Q: What does DFT-PBEsol give for the (100) surface of GaAl5 [C2/m] (18.1 Å film)?
A: The vacuum work function is 4.3 eV.